Calculated properties

Within BLYP, the (100) surface of Pd<sub>8</sub>Au<sub>2</sub>Te (space group C2/m, monoclinic) (6.9 Å thin film) is found to have a DOS near E<sub>F</sub> (about ±0.2 eV) of 0.755 states/eV per atom.

The (010) surface of AgAuS<sub>2</sub> (space group C2/m, monoclinic) (5.4 Å thin film) was studied in HSE06, where its calculated energy gap equals 0.00 eV.